DFT results

a 3-atom W cluster on bare GaN(10-10), lowest form found, unreacted with the surface by rev-vdW-DF2 (remark: the same calculation in r2SCAN+rVV10 missed its lab check; the intact adatom is only metastable) → binding energy per atom against isolated adatoms (positive if bound) 0.85 eV
4H-SiC (P6_3mc, No. 186), C-Ti pair (C_Si–Ti_Si), 4H polytype, charge -1, C1 symmetry, local vibrational mode: the highest of 5, mostly of atoms other than the defect's C, in a phonon gap by DFT (r2SCAN) (remark: its lab check passed, but had no case like this) → harmonic wavenumber 716 cm-1, harmonic wavenumber (96-site cell, one k-point) 713 cm-1
Ge(100)-(2×1), with one F on each dimer atom, etch step (*Ge)2GeF2 + HCl(g) → (*Ge)GeClF2 + *GeH (HCl breaking the Ge-Ge back bond; once the site has reacted with 1 F2), 1.28 nm² cell by transition-state theory on r2SCAN+rVV10 (remark: this method missed its lab check on barriers) → log10 of the rate of crossing the barrier in s⁻¹ (from the gas at 1 Torr, per free site, 25 °C) -17.6, log10 of the rate of crossing the barrier in s⁻¹ (from the gas at 1 Torr, per free site, 250 °C) -9.0, log10 of the rate of crossing the barrier in s⁻¹ (from the gas at 1 Torr, per free site, 600 °C) -4.2, log10 of the rate constant of crossing the barrier in s⁻¹ (from the adsorbed state, 25 °C) -12.7, log10 of the rate constant of crossing the barrier in s⁻¹ (from the adsorbed state, 250 °C) -1.9, log10 of the rate constant of crossing the barrier in s⁻¹ (from the adsorbed state, 600 °C) 3.9
wurtzite AlN, Hf-Si pair (Hf_Al–Si_Al), charge +1, spin 1/2, about C1 symmetry, nucleus: Al with 4 N at 1.86 to 1.94 Å, 2.94 Å from the atom with the most spin by hybrid DFT (HSE06) (remark: sensitive to the k-mesh) → quadrupole coupling eQVzz/h of ²⁷Al 6.04 MHz, field-gradient asymmetry η 0.57, net spin on the atom (in its Voronoi cell) 0.057 electrons, net p spin on the atom (in its PAW sphere) 0.004 electrons, net d spin on the atom (in its PAW sphere) 0.008 electrons